CaTiH4 [R-3m]
functional: r2SCAN
ΔE_f: -0.50 eV/atom